DFT results

Compound; Space group; System; Theory; Remark; Harmonic vibrational frequency [cm⁻¹]
monoclinic HfO2; P21/c; N on O's site next to Sn on Hf's site, charge +4, at a 3-fold site of O, C1 symmetry, local vibrational mode: the highest of 2; PBEsol at r2SCAN's lattice; its lab check passed, but had no case like this; 1070